According to r2SCAN+rVV10, an I atom (in I3Ti; bonded to Ti, and to Ni of the surface) of reacted TiI4 (split into I3Ti (on Ni) and I (on Al and Ni)) on pristine NiAl(110) (adsorbed at an areal density of 1.08/nm²) (remark: other products may be lower) has a bond length I-Ti of 2.65 Å, a bond length I-Ni (to the surface) of 2.71 Å and a height above the adsorbate-free surface's top heavy atom of 2.8 Å.